First-principles data

Task: estimate the r2SCAN result for cubic YRhTe (#216).
Answer: electron band mass 0.15 m0

Task: estimate the HSE06 result for cubic Ir7In (#225).
Answer: formation energy per atom 0.01 eV per atom